First-principles data

| crystal | space group | method | largest local moment [Bohr magnetons] | μ_0M_s [T] | FM stabilisation energy against the most favourable competing order [meV per magnetic atom] |
|---|---|---|---|---|---|
| Ru4Ac8O19 | P-4 | r2SCAN meta-GGA | 1.79 | 0.00 | -64 |